Calculations on a vacancy–hydrogen defect pair (V$_\text{Te}$–H$_\text{i}$) in zinc telluride (ZnTe) (charge +1, C2v symmetry, local vibrational mode: the 3rd highest of 4 found about its light atoms, a bend or wag of H across its bonds to Zn and Zn) with r2SCAN yield a change in harmonic wavenumber upon deuteration at the defect's H site of -177.7 cm-1 and a harmonic isotopic frequency ratio ω_H/ω$_{D}$ (D substituted for the H atom of the defect) of 1.410.
Calculations on a silicon–lithium defect pair (Si$_\text{As}$–Li$_\text{i}$) in gallium(III) arsenide (GaAs) (charge 0, C3v symmetry, local vibrational mode: the highest of 4, shared by the defect's Si and Li) with r2SCAN yield an isotope shift Δω of the harmonic mode frequency for the ⁶Li defect relative to the ⁷Li defect of 14.6 cm-1 and a Δω$_{harm}$ (²⁸Si→³⁰Si at defect Si) of -8.5 cm-1.
Calculations on an oxygen–oxygen defect pair (O$_\text{i}$–O$_\text{i}$) in β-gallia in C2/m, No. 12 (charge 0, at a 3-fold site of O, C1 but nearly Cs symmetry, local vibrational mode: the highest of 2, mainly a stretch of O-O) with r2SCAN (remark: its lab check passed, but had no case like this) yield a Δω$_{harm}$ (¹⁶O → ¹⁸O at both defect O atoms) of -23.7 cm-1 and a change in harmonic vibrational wavenumber when one ¹⁶O located 1.47 Å from the defect's oxygen is replaced by ¹⁸O of -30.3 cm-1.
Calculations on C on As's site next to a vacancy of As in zinc-blende AlAs in F-43m (charge 0, Cs symmetry, local vibrational mode: the 2nd highest of 11 found about its light atoms) with r2SCAN (remark: the defect has a further local mode, which wasn't calculated) yield a ¹²C→¹³C isotope shift of the harmonic frequency for the defect's C atom of -19.7 cm-1.
Calculations on N on O's site in α-SnO in P4/nmm (charge -1, S4 but nearly D2d symmetry, local vibrational mode: the only one, 2-fold degenerate) with r2SCAN (remark: its lab check passed, but had no case like this) yield a Δω$_{harm}$ (¹⁴N → ¹⁵N at the defect N) of -13.7 cm-1.
Calculations on N on B's site next to interstitial H in h-BN in P63/mmc (at the measured lattice, charge 0, Cs symmetry, local vibrational mode: the only one, mainly a stretch of N-H) with r2SCAN yield a change in harmonic wavenumber upon deuteration at the defect's H site of -968.7 cm-1, a harmonic isotopic frequency ratio ω_H/ω$_{D}$ (D substituted for the H atom of the defect) of 1.367 and a change in harmonic vibrational frequency upon ¹⁵N labeling of one ¹⁴N located 1.00 Å from the H of the defect of -8.0 cm-1.
With r2SCAN, we obtain for an yttrium–hydrogen defect pair (Y$_\text{Zr}$–H$_\text{i}$) in zircon-type ZrSiO$_{4}$ (charge 0, C1 symmetry, local vibrational mode: the highest of 4, mainly a stretch of O-H) (remark: the structure may be metastable in r2SCAN; rough, as the stretch pulls hard on its neighbours) a change in harmonic wavenumber upon deuteration at the defect's H site of -875.7 cm-1, a harmonic isotopic frequency ratio ω_H/ω$_{D}$ (D substituted for the H atom of the defect) of 1.373 and a change in harmonic vibrational frequency on ¹⁸O labelling of one ¹⁶O lying 0.99 Å from the H of the defect of -10.5 cm-1.
Calculations on a hafnium–nitrogen defect pair (Hf$_\text{Y}$–N$_\text{O}$) in C-type yttrium(III) oxide (charge -1, C1 symmetry, local vibrational mode: the only one, mainly a stretch of Hf-N) with r2SCAN (remark: its lab check passed, but had no case like this) yield a Δω$_{harm}$ (¹⁴N → ¹⁵N at the defect N) of -18.3 cm-1.
Calculations on an aluminum–nitrogen defect pair (Al$_\text{Ga}$–N$_\text{i}$) in gallium(III) nitride (GaN) (charge +1, Cs symmetry, local vibrational mode: the 2nd highest of 6, mainly a stretch of N-Al) with r2SCAN (remark: may lie within the host's longitudinal optical band) yield a change in harmonic vibrational frequency upon ¹⁵N labeling of one ¹⁴N located 1.85 Å from the Al of the defect of -6.9 cm-1.
Calculations on a strontium–hydrogen defect pair (Sr$_\text{La}$–H$_\text{i}$) in rhombohedral lanthanum aluminum oxide in R-3c, No. 167 (charge 0, C1 symmetry, local vibrational mode: the 2nd highest of 3, a bend or wag of H across its bond to O) with r2SCAN yield a change in harmonic wavenumber upon deuteration at the defect's H site of -314.6 cm-1 and a harmonic isotopic frequency ratio ω_H/ω$_{D}$ (D substituted for the H atom of the defect) of 1.379.
With r2SCAN, we obtain for Ag on Zn's site next to Si on Zn's site in wurtzite ZnO in P63mc (charge +1, C1 symmetry, local vibrational mode: the 4th highest of 5, mostly of atoms other than the defect's Si) (remark: its lab check passed, but had no case like this) a Δω$_{harm}$ (²⁸Si→³⁰Si at defect Si) of -1.1 cm-1.
With r2SCAN, we obtain for a carbon–selenium defect pair (C$_\text{S}$–Se$_\text{S}$) in 2H-molybdenum(IV) sulfide in P6$_{3}$/mmc, No. 194 (2H polytype, at the measured lattice, charge 0, C3v symmetry, local vibrational mode: the highest of 3, 2-fold degenerate) a ¹²C→¹³C isotope shift of the harmonic frequency for the defect's C atom of -22.9 cm-1.
Calculations on an aluminum–carbon defect pair (Al$_\text{Ge}$–C$_\text{Ge}$) in germanium (Ge) (at the measured lattice, charge -1, C3v symmetry, local vibrational mode: the highest of 4, mainly a stretch of Al-C) with r2SCAN yield a ¹²C→¹³C isotope shift of the harmonic frequency for the defect's C atom of -19.1 cm-1.
With r2SCAN, we obtain for a carbon–nitrogen defect pair (C$_\text{S}$–N$_\text{S}$) in tungstenite (tungsten disulphide) in P6$_{3}$/mmc, No. 194 (2H polytype, at the measured lattice, charge -1, C3v symmetry, local vibrational mode: the 4th highest of 4, shared by the defect's C and N) (remark: may lie within the host's longitudinal optical band) a Δω$_{harm}$ (¹⁴N → ¹⁵N at the defect N) of -5.4 cm-1 and a ¹²C→¹³C isotope shift of the harmonic frequency for the defect's C atom of -3.9 cm-1.
Calculations on an aluminum–hafnium defect pair (Al$_\text{La}$–Hf$_\text{La}$) in A-type lanthanum(III) oxide (charge -1, C1 symmetry, local vibrational mode: the highest of 4 found about its light atoms, mainly a stretch of O-Al) with r2SCAN (remark: its lab check passed, but had no case like this) yield a change in harmonic vibrational frequency on ¹⁸O labelling of one ¹⁶O lying 1.77 Å from the Al of the defect of -20.6 cm-1.
With r2SCAN, we obtain for a molybdenum–oxygen defect pair (Mo$_\text{In}$–O$_\text{i}$) in cubic indium sesquioxide (charge +1, C1 symmetry, local vibrational mode: the 3rd highest of 6, mostly of atoms other than the defect's O) (remark: its lab check passed, but had no case like this) a ν$_{harm}$(¹⁸O) − ν$_{harm}$(¹⁶O) for isotopic substitution of the defect O of -1.3 cm-1.